{"formula": "SiOCN (amorphous, 11 at% H, model formula Si40O40N18C10H14)", "case": "reaction Si-C + H2S → Si-SH + H-C of one molecule with one Si-C bond, at one 1.98 Å bond picked for a low transition state and for a low product, with the attacked Si bonded to 2 O, 1 N and 1 C, and the leaving C to 2 H and 2 Si at angles of 97°, 109° and 140° to the bond", "xc": "r2SCAN+rVV10", "remark": "the glass is a bond-switching model; includes a lasting rearrangement of the glass", "zero-point correction ΔE_ZPE for the intact molecule adjacent to the bond before reaction (vs. isolated molecule and pristine glass) [eV]": 0.06, "zero-point correction to ETS, with the free gas and the empty glass as reference [eV]": -0.04, "zero-point energy correction to the reaction energy (relative to the free gas and the empty glass) [eV]": 0.17}
{"formula": "a-ZrSiO4", "case": "reaction Si-O + NH3 → Si-NH2 + H-O of one molecule with one Si-O bond, at one 1.67 Å bond picked for a low transition state, with the attacked Si bonded to 4 O, and the leaving O to 1 Si and 2 Zr at angles of 98° and 105° to the bond", "xc": "r2SCAN+rVV10", "remark": "a learned potential made the glass; other bonds change too", "zero-point correction ΔE_ZPE for the intact molecule adjacent to the bond before reaction (vs. isolated molecule and pristine glass) [eV]": 0.17, "zero-point energy correction to the reaction energy (relative to the free gas and the empty glass) [eV]": 0.11}
{"formula": "SiBCN (amorphous, 8 at% H, model formula Si28B24N54C8H10)", "case": "reaction B-N + CH3OH → B-OCH3 + H-N of one molecule with one B-N bond, at one 1.43 Å bond picked as typical, with the attacked B bonded to 2 N and 1 C, and the leaving N to 2 B and 1 Si at angles of 107° and 120° to the bond", "xc": "r2SCAN+rVV10", "remark": "the glass is a bond-switching model; this glass's gap and easiest reactions may be those of defects", "zero-point correction ΔE_ZPE for the intact molecule adjacent to the bond before reaction (vs. isolated molecule and pristine glass) [eV]": 0.04}
{"formula": "a-SiO_x with x = 1.75 (simulation cell: Si40O70)", "case": "reaction Si-O + H2 → Si-H + H-O of one molecule with one Si-O bond, at one 1.63 Å bond picked as typical, with the attacked Si bonded to 3 O and 1 Si, and the leaving O to 2 Si at an angle of 144° to the bond", "xc": "r2SCAN+rVV10", "remark": "the glass is a bond-switching model", "zero-point correction ΔE_ZPE for the intact molecule adjacent to the bond before reaction (vs. isolated molecule and pristine glass) [eV]": 0.04, "zero-point correction to ETS, with the free gas and the empty glass as reference [eV]": 0.14, "zero-point energy correction to the reaction energy (relative to the free gas and the empty glass) [eV]": 0.24}
{"formula": "Si32C16O48H32 model of organosilicate glass (SiCOH) in which one bridge in four is CH2", "case": "reaction Si-C + HBr → Si-Br + H-C of one molecule with one Si-C bond, at one 1.87 Å bond picked for a low transition state, with the attacked Si bonded to 2 O and 2 C, and the leaving C to 2 H and 2 Si at angles of 109°, 110° and 111° to the bond", "xc": "r2SCAN+rVV10", "remark": "the glass is a bond-switching model", "zero-point correction ΔE_ZPE for the intact molecule adjacent to the bond before reaction (vs. isolated molecule and pristine glass) [eV]": 0.05, "zero-point energy correction to the reaction energy (relative to the free gas and the empty glass) [eV]": 0.17}
{"formula": "Si52N56H16 model of Si-rich a-SiN:H with 13% hydrogen content", "case": "reaction Si-H + H2 → Si-H + H2 of one molecule with one Si-H bond, at one 1.48 Å bond picked for a low product, with the attacked Si bonded to 2 H and 2 N, and the leaving H to 1 Si", "xc": "r2SCAN+rVV10", "remark": "the glass is a bond-switching model", "zero-point correction ΔE_ZPE for the intact molecule adjacent to the bond before reaction (vs. isolated molecule and pristine glass) [eV]": 0.09}
{"formula": "a-Ta3N5", "case": "reaction Ta-N + CH3OH → Ta-OCH3 + H-N of one molecule with one Ta-N bond, at one 1.98 Å bond picked for a low transition state, with the attacked Ta bonded to 5 N, and the leaving N to 3 Ta at angles of 95° and 159° to the bond", "xc": "r2SCAN+rVV10", "remark": "a learned potential made the glass; other bonds change too", "zero-point correction ΔE_ZPE for the intact molecule adjacent to the bond before reaction (vs. isolated molecule and pristine glass) [eV]": 0.10}
{"formula": "a-MgSiO3", "case": "reaction Mg-O + H2 → Mg-H + H-O of one molecule with one Mg-O bond, at one 2.01 Å bond picked for a low transition state, with the attacked Mg bonded to 4 O, and the leaving O to 1 Si and 3 Mg at angles of 88°, 91° and 122° to the bond", "xc": "r2SCAN+rVV10", "remark": "a learned potential made the glass; includes a lasting rearrangement of the glass", "zero-point correction ΔE_ZPE for the intact molecule adjacent to the bond before reaction (vs. isolated molecule and pristine glass) [eV]": 0.19}
{"formula": "amorphous GeSe2", "case": "reaction Ge-Se + HF → Ge-F + H-Se of one molecule with one Ge-Se bond, at one 2.56 Å bond picked for a low transition state, with the attacked Ge bonded to 2 Se, and the leaving Se to 2 Ge at an angle of 111° to the bond", "xc": "r2SCAN+rVV10", "remark": "a learned potential made the glass", "zero-point correction ΔE_ZPE for the intact molecule adjacent to the bond before reaction (vs. isolated molecule and pristine glass) [eV]": 0.05, "zero-point energy correction to the reaction energy (relative to the free gas and the empty glass) [eV]": -0.01}
{"formula": "a-Si4O5N2", "case": "reaction Si-O + H2 → Si-H + H-O of one molecule with one Si-O bond, at one 1.65 Å bond picked for a low transition state and for a low product, with the attacked Si bonded to 2 O and 2 N, and the leaving O to 2 Si at an angle of 91° to the bond", "xc": "r2SCAN+rVV10", "remark": "a learned potential made the glass", "zero-point correction ΔE_ZPE for the intact molecule adjacent to the bond before reaction (vs. isolated molecule and pristine glass) [eV]": 0.16, "zero-point energy correction to the reaction energy (relative to the free gas and the empty glass) [eV]": 0.26}
{"formula": "a-HfAl2O5", "case": "reaction Hf-O + H2 → Hf-H + H-O of one molecule with one Hf-O bond, at one 2.11 Å bond picked as typical, with the attacked Hf bonded to 7 O, and the leaving O to 2 Al and 1 Hf at angles of 100° and 101° to the bond", "xc": "r2SCAN+rVV10", "remark": "a learned potential made the glass; other bonds change too", "zero-point correction ΔE_ZPE for the intact molecule adjacent to the bond before reaction (vs. isolated molecule and pristine glass) [eV]": 0.20}
{"formula": "amorphous SiO2 (low density)", "case": "reaction Si-O + HCl → Si-Cl + H-O of one molecule with one Si-O bond, at one 1.62 Å bond picked as typical, with the attacked Si bonded to 4 O, and the leaving O to 2 Si at an angle of 123° to the bond", "xc": "r2SCAN+rVV10", "remark": "the glass is a bond-switching model", "zero-point correction ΔE_ZPE for the intact molecule adjacent to the bond before reaction (vs. isolated molecule and pristine glass) [eV]": 0.04, "zero-point energy correction to the reaction energy (relative to the free gas and the empty glass) [eV]": 0.14}
{"formula": "a-InGaZnO4", "case": "reaction In-O + NH3 → In-NH2 + H-O of one molecule with one In-O bond, at one 2.13 Å bond picked as typical, with the attacked In bonded to 5 O, and the leaving O to 1 Ga, 2 Zn and 1 In at angles of 110°, 114° and 116° to the bond", "xc": "r2SCAN+rVV10", "remark": "a learned potential made the glass; other bonds change too", "zero-point correction ΔE_ZPE for the intact molecule adjacent to the bond before reaction (vs. isolated molecule and pristine glass) [eV]": 0.14, "zero-point energy correction to the reaction energy (relative to the free gas and the empty glass) [eV]": 0.12}
{"formula": "amorphous Si28B6P4O75 (BPSG, 3 B : 2 P : 14 Si)", "case": "reaction B-O + HBr → B-Br + H-O of one molecule with one B-O bond, at one 1.35 Å bond picked for a low product, with the attacked B bonded to 3 O, and the leaving O to 1 B and 1 Si at an angle of 134° to the bond", "xc": "r2SCAN+rVV10", "remark": "the glass is a bond-switching model", "zero-point correction ΔE_ZPE for the intact molecule adjacent to the bond before reaction (vs. isolated molecule and pristine glass) [eV]": 0.06}
{"formula": "a-As2Se3", "case": "reaction Se-Se + H2 → Se-H + H-Se of one molecule with one Se-Se bond, at one 2.37 Å bond picked as typical, with the attacked Se bonded to 1 Se and 1 As, and the leaving Se to 1 Se and 1 As at an angle of 101° to the bond", "xc": "r2SCAN+rVV10", "remark": "a learned potential made the glass", "zero-point correction ΔE_ZPE for the intact molecule adjacent to the bond before reaction (vs. isolated molecule and pristine glass) [eV]": 0.08, "zero-point energy correction to the reaction energy (relative to the free gas and the empty glass) [eV]": 0.11}
{"formula": "a-SiO_x with x = 1.5 (simulation cell: Si44O66)", "case": "reaction Si-O + HCl → Si-Cl + H-O of one molecule with one Si-O bond, at one 1.66 Å bond picked for a low transition state, with the attacked Si bonded to 2 O and 2 Si, and the leaving O to 2 Si at an angle of 145° to the bond", "xc": "r2SCAN+rVV10", "remark": "the glass is a bond-switching model", "zero-point correction ΔE_ZPE for the intact molecule adjacent to the bond before reaction (vs. isolated molecule and pristine glass) [eV]": 0.05, "zero-point energy correction to the reaction energy (relative to the free gas and the empty glass) [eV]": 0.13}